First-principles data

revPBE+D3 gives full-Heusler Rh2MnSn a spin moment of rhodium of 0.00 Bohr magnetons and a spin moment of manganese of 3.69 Bohr magnetons.

PBE+D3 gives pyrite-type RhSe2 (space group Pa-3) a spin moment of rhodium of 0.00 Bohr magnetons.

AM05 gives HoRh (space group Pm-3m) (remark: 4f moments left out) a spin moment of rhodium of 0.00 Bohr magnetons.

r2SCAN+rVV10 predicts that B2 HfRh has a spin moment of rhodium of 0.00 Bohr magnetons.

DFT (PBE) gives B2 YRh a spin moment of rhodium of 0.00 Bohr magnetons.

LAK predicts that Rh2Si (space group Pnma) has a spin moment of rhodium of 0.00 Bohr magnetons.

revTPSS predicts that Heusler Rh2MnGe (space group Fm-3m) has a spin moment of rhodium of 0.00 Bohr magnetons and a spin moment of manganese of 3.54 Bohr magnetons.

HSEsol predicts that tetragonal Heusler Rh2FeSn has a spin moment of rhodium of 0.43 Bohr magnetons and a spin moment of iron of 3.59 Bohr magnetons.